First-principles data

## CsAuGa2 in Cmcm
r2SCAN results
Bader volume averaged over Cs sites: 39.2 Å^3
Bader volume averaged over Au sites: 28.6 Å^3
Bader volume averaged over Ga sites: 24.2 Å^3

## CsErP<sub>2</sub>O<sub>7</sub> in P2<sub>1</sub>/c
r2SCAN results
Bader volume averaged over Cs sites: 36.8 Å^3
Bader volume averaged over Er sites: 12.8 Å^3
Bader volume averaged over P sites: 2.8 Å^3
Bader volume averaged over O sites: 17.2 Å^3

## Sr2ScO4 in I4/mmm
r2SCAN results
Bader volume averaged over Sr sites: 17.3 Å^3
Bader volume averaged over Sc sites: 7.8 Å^3
Bader volume averaged over O sites: 15.7 Å^3

## KNbOBr<sub>4</sub> in C2
r2SCAN+rVV10 results
Bader volume averaged over K sites: 20.6 Å^3
Bader volume averaged over Nb sites: 11.3 Å^3
Bader volume averaged over O sites: 15.1 Å^3
Bader volume averaged over Br sites: 35.7 Å^3